DFT results

[r2SCAN meta-GGA] Zr2CS in R3m, No. 160: per-atom electron population of the occupied Zr(4d) states = 2.9, zirconium 4d band centre (filled states only, Fermi level at zero) = -3.79 eV, per-atom electron population of the occupied C(2p) states = 3.3, carbon 2p band centre (filled states only, Fermi level at zero) = -3.69 eV, per-atom electron population of the occupied S(3p) states = 4.6, sulfur 3p band centre (filled states only, Fermi level at zero) = -5.33 eV
[r²SCAN+rVV10] intermetallic Sr3RhBi3 in C2/m, No. 12: per-atom electron population of the occupied Rh(4d) states = 8.6, rhodium 4d band centre (filled states only, Fermi level at zero) = -1.96 eV, per-atom electron population of the occupied Bi(6s) states = 1.8, bismuth 6s band centre (filled states only, Fermi level at zero) = -10.69 eV, per-atom electron population of the occupied Bi(6p) states = 4.2, bismuth 6p band centre (filled states only, Fermi level at zero) = -2.15 eV
[r2SCAN meta-GGA] CsNb4Cl11 in Pmma: per-atom electron population of the occupied Cs(5p) states = 6.0, occupied Cs 5p band center relative to the valence band maximum = -8.75 eV, per-atom electron population of the occupied Nb(4d) states = 3.8, occupied Nb 4d band center relative to the valence band maximum = -3.01 eV, per-atom electron population of the occupied Cl(3p) states = 5.3, occupied Cl 3p band center relative to the valence band maximum = -4.76 eV
[r2SCAN meta-GGA] safflorite (CoAs2) in Pnnm, No. 58: per-atom electron population of the occupied Co(3d) states = 7.9, cobalt 3d band centre (filled states only, Fermi level at zero) = -2.01 eV, per-atom electron population of the occupied As(4s) states = 1.7, arsenic 4s band centre (filled states only, Fermi level at zero) = -11.22 eV, per-atom electron population of the occupied As(4p) states = 3.4, arsenic 4p band centre (filled states only, Fermi level at zero) = -3.78 eV
[r2SCAN meta-GGA] Sr2CuRhO6 (strontium copper rhodium oxide) in I4/m, No. 87: per-atom electron population of the occupied Cu(3d) states = 9.1, copper 3d band centre (filled states only, Fermi level at zero) = -3.05 eV, per-atom electron population of the occupied Rh(4d) states = 6.6, rhodium 4d band centre (filled states only, Fermi level at zero) = -4.87 eV, per-atom electron population of the occupied O(2p) states = 5.0, oxygen 2p band centre (filled states only, Fermi level at zero) = -2.86 eV
[r²SCAN+U] Tl2Cu3(SeO3)6 in P-1, No. 2: per-atom electron population of the occupied Se(4p) states = 2.1, occupied Se 4p band center relative to the valence band maximum = -4.74 eV, per-atom electron population of the occupied O(2p) states = 4.9, occupied O 2p band center relative to the valence band maximum = -2.84 eV
[r2SCAN meta-GGA] intermetallic Ti5NbSn3 in P63/mcm, No. 193: per-atom electron population of the occupied Ti(3d) states = 3.0, titanium 3d band centre (filled states only, Fermi level at zero) = -1.60 eV, per-atom electron population of the occupied Nb(4d) states = 4.4, niobium 4d band centre (filled states only, Fermi level at zero) = -2.08 eV, per-atom electron population of the occupied Sn(5s) states = 1.3, tin 5s band centre (filled states only, Fermi level at zero) = -8.50 eV
[r2SCAN meta-GGA] CsAmW2O8 (cesium americium tungsten oxide) in C2/c, No. 15: per-atom electron population of the occupied W(5d) states = 3.1, occupied W 5d band center relative to the valence band maximum = -5.45 eV, per-atom electron population of the occupied O(2p) states = 4.8, occupied O 2p band center relative to the valence band maximum = -3.78 eV
[r²SCAN+U] NiPdV2O8 (nickel palladium vanadium oxide) in P-3m1, No. 164: per-atom electron population of the occupied Ni(3d) states = 8.2, occupied Ni 3d band center relative to the valence band maximum = -2.49 eV, per-atom electron population of the occupied Pd(4d) states = 7.7, occupied Pd 4d band center relative to the valence band maximum = -4.03 eV, per-atom electron population of the occupied V(3d) states = 2.9, occupied V 3d band center relative to the valence band maximum = -3.29 eV
[r2SCAN meta-GGA] FeCuGe4 in I4/mcm: per-atom electron population of the occupied Ge(4p) states = 2.7, germanium 4p band centre (filled states only, Fermi level at zero) = -4.23 eV
[r²SCAN+U] Cu2NiTeO6 in I212121: per-atom electron population of the occupied Cu(3d) states = 9.2, occupied Cu 3d band center relative to the valence band maximum = -3.47 eV, per-atom electron population of the occupied Ni(3d) states = 8.2, occupied Ni 3d band center relative to the valence band maximum = -2.77 eV, per-atom electron population of the occupied Te(5s) states = 0.7, occupied Te 5s band center relative to the valence band maximum = -10.28 eV
[r2SCAN meta-GGA] Mg3PtN (magnesium platinum nitride) in Pm-3m, No. 221: per-atom electron population of the occupied Pt(5d) states = 9.6, platinum 5d band centre (filled states only, Fermi level at zero) = -2.84 eV, per-atom electron population of the occupied N(2p) states = 5.0, nitrogen 2p band centre (filled states only, Fermi level at zero) = -3.73 eV
[r²SCAN+U] BaV(SO4)2 in R-3, No. 148: per-atom electron population of the occupied Ba(5p) states = 6.0, occupied Ba 5p band center relative to the valence band maximum = -13.29 eV, per-atom electron population of the occupied V(3d) states = 3.4, occupied V 3d band center relative to the valence band maximum = -0.70 eV, per-atom electron population of the occupied S(3p) states = 1.2, occupied S 3p band center relative to the valence band maximum = -9.07 eV
[r2SCAN meta-GGA] intermetallic La4Ni6Al23 in C2/m, No. 12: per-atom electron population of the occupied Al(3p) states = 2.1, aluminum 3p band centre (filled states only, Fermi level at zero) = -3.67 eV
[r2SCAN meta-GGA] intermetallic GdCoGa2 in Cmmm, No. 65: per-atom electron population of the occupied Gd(5d) states = 2.1, gadolinium 5d band centre (filled states only, Fermi level at zero) = -2.28 eV, per-atom electron population of the occupied Gd(4f) states = 7.0, gadolinium 4f band centre (filled states only, Fermi level at zero) = -5.23 eV, per-atom electron population of the occupied Co(3d) states = 7.9, cobalt 3d band centre (filled states only, Fermi level at zero) = -1.84 eV
[r²SCAN+rVV10] NH4(H2O2)F in Pnma, No. 62: per-atom electron population of the occupied F(2p) states = 5.7, occupied F 2p band center relative to the valence band maximum = -2.82 eV
[r2SCAN meta-GGA] intermetallic MgNi2Ga2 in P-3m1, No. 164: per-atom electron population of the occupied Ni(3d) states = 9.0, nickel 3d band centre (filled states only, Fermi level at zero) = -1.79 eV, per-atom electron population of the occupied Ga(4s) states = 1.2, gallium 4s band centre (filled states only, Fermi level at zero) = -6.71 eV, per-atom electron population of the occupied Ga(4p) states = 2.5, gallium 4p band centre (filled states only, Fermi level at zero) = -3.32 eV
[r2SCAN meta-GGA] Ca2Pt4CuAs3 (calcium platinum copper arsenide) in P-4m2, No. 115: per-atom electron population of the occupied As(4p) states = 3.8, arsenic 4p band centre (filled states only, Fermi level at zero) = -4.67 eV
[r²SCAN+U] HoCrO4 in I4122: per-atom electron population of the occupied Ho(5d) states = 1.1, occupied Ho 5d band center relative to the valence band maximum = -4.69 eV, per-atom electron population of the occupied Cr(3d) states = 3.9, occupied Cr 3d band center relative to the valence band maximum = -4.98 eV, per-atom electron population of the occupied O(2p) states = 4.8, occupied O 2p band center relative to the valence band maximum = -4.09 eV
[r²SCAN+rVV10] C5H2Br2S3 in P21/c: per-atom electron population of the occupied C(2p) states = 3.0, per-atom electron population of the occupied H(1s) states = 0.6, occupied H 1s band center relative to the valence band maximum = -6.86 eV, per-atom electron population of the occupied S(3p) states = 3.9, occupied S 3p band center relative to the valence band maximum = -3.80 eV, per-atom electron population of the occupied Br(4p) states = 5.0
[r2SCAN meta-GGA] Pr3NdZr4O14 (praseodymium neodymium zirconium oxide) in R-3m, No. 166: per-atom electron population of the occupied Pr(5d) states = 1.2, occupied Pr 5d band center relative to the valence band maximum = -2.35 eV, per-atom electron population of the occupied Nd(5d) states = 1.2, occupied Nd 5d band center relative to the valence band maximum = -2.34 eV, per-atom electron population of the occupied Zr(4d) states = 1.7, occupied Zr 4d band center relative to the valence band maximum = -2.78 eV
[r²SCAN+rVV10] Ba2CaSnS4 in P2/m: per-atom electron population of the occupied Ba(5p) states = 6.0, occupied Ba 5p band center relative to the valence band maximum = -12.70 eV, per-atom electron population of the occupied Sn(5s) states = 1.9, occupied Sn 5s band center relative to the valence band maximum = -5.13 eV, per-atom electron population of the occupied Sn(5p) states = 1.6, per-atom electron population of the occupied S(3p) states = 5.2
[r2SCAN meta-GGA] Sc2OSe2 in Ibam: per-atom electron population of the occupied Sc(3d) states = 1.4, occupied Sc 3d band center relative to the valence band maximum = -3.50 eV, per-atom electron population of the occupied O(2p) states = 4.9, occupied O 2p band center relative to the valence band maximum = -4.96 eV, per-atom electron population of the occupied Se(4p) states = 4.7, occupied Se 4p band center relative to the valence band maximum = -2.92 eV
[r²SCAN+rVV10] PaO2Cl in Cmcm, No. 63: per-atom electron population of the occupied Cl(3p) states = 5.3, occupied Cl 3p band center relative to the valence band maximum = -1.34 eV
[r2SCAN meta-GGA] Y3Mg3Rh2Ag in P-62m: per-atom electron population of the occupied Y(4d) states = 2.2, yttrium 4d band centre (filled states only, Fermi level at zero) = -2.03 eV, per-atom electron population of the occupied Rh(4d) states = 8.6, rhodium 4d band centre (filled states only, Fermi level at zero) = -2.29 eV, per-atom electron population of the occupied Ag(4d) states = 9.8, silver 4d band centre (filled states only, Fermi level at zero) = -5.70 eV
[r2SCAN meta-GGA] LaNi2RuB (lanthanum nickel ruthenium boride) in P4/mmm, No. 123: per-atom electron population of the occupied La(5d) states = 2.3, lanthanum 5d band centre (filled states only, Fermi level at zero) = -2.95 eV, per-atom electron population of the occupied La(4f) states = 0.3, lanthanum 4f band centre (filled states only, Fermi level at zero) = -2.01 eV, per-atom electron population of the occupied Ni(3d) states = 8.8, nickel 3d band centre (filled states only, Fermi level at zero) = -2.12 eV
[r2SCAN meta-GGA] intermetallic ScMo3 in Immm, No. 71: per-atom electron population of the occupied Sc(3d) states = 1.9, scandium 3d band centre (filled states only, Fermi level at zero) = -1.69 eV, per-atom electron population of the occupied Mo(4d) states = 5.3, molybdenum 4d band centre (filled states only, Fermi level at zero) = -2.09 eV
[r2SCAN meta-GGA] intermetallic LaYPdCu in F-43m, No. 216: per-atom electron population of the occupied La(5d) states = 2.5, lanthanum 5d band centre (filled states only, Fermi level at zero) = -2.13 eV, per-atom electron population of the occupied La(4f) states = 0.2, lanthanum 4f band centre (filled states only, Fermi level at zero) = -2.02 eV, per-atom electron population of the occupied Y(4d) states = 1.9, yttrium 4d band centre (filled states only, Fermi level at zero) = -2.14 eV
[r2SCAN meta-GGA] intermetallic Rh3Pt2Cu in C2/m, No. 12: per-atom electron population of the occupied Rh(4d) states = 8.2, rhodium 4d band centre (filled states only, Fermi level at zero) = -2.97 eV, per-atom electron population of the occupied Pt(5d) states = 9.0, platinum 5d band centre (filled states only, Fermi level at zero) = -3.49 eV, per-atom electron population of the occupied Cu(3d) states = 9.7, copper 3d band centre (filled states only, Fermi level at zero) = -2.56 eV
[r2SCAN meta-GGA] intermetallic Y2Pt3InGa4 in P-4m2, No. 115: per-atom electron population of the occupied In(5p) states = 2.2, indium 5p band centre (filled states only, Fermi level at zero) = -4.04 eV, per-atom electron population of the occupied Ga(4s) states = 1.1, gallium 4s band centre (filled states only, Fermi level at zero) = -7.10 eV, per-atom electron population of the occupied Ga(4p) states = 2.3, gallium 4p band centre (filled states only, Fermi level at zero) = -3.42 eV
[r2SCAN meta-GGA] intermetallic FeAl in P21/m, No. 11: per-atom electron population of the occupied Fe(3d) states = 6.9, iron 3d band centre (filled states only, Fermi level at zero) = -2.52 eV, per-atom electron population of the occupied Al(3p) states = 2.4, aluminum 3p band centre (filled states only, Fermi level at zero) = -4.15 eV
[r2SCAN meta-GGA] NaSeF5 in Pnma, No. 62: per-atom electron population of the occupied Se(4p) states = 1.7, occupied Se 4p band center relative to the valence band maximum = -5.37 eV, per-atom electron population of the occupied F(2p) states = 5.5, occupied F 2p band center relative to the valence band maximum = -2.77 eV